First-principles data

compound; symmetry; method; CBM effective mass [m₀]
SrCaHf2O6; Fm-3m, #225; rSCAN; 0.51